First-principles data

Crystal; Case; Theory; Remark; Bader charge on Hf in the ground state [e]; Bader charge of Hf with the core hole (hole charge included) [e]
OH-terminated amorphous HfO2 (6.7 OH nm⁻²); "surface Hf atom (bonded to 6 O, and to O of the adsorbate; 3.0 Å below the adsorbate-free surface's top heavy atom) beside intact adsorbed SO2, surface concentration Γ = 0.84 nm⁻²"; r2SCAN on r2SCAN+rVV10 geometries; one small patch, and a learned potential made the glass; 2.64; 2.77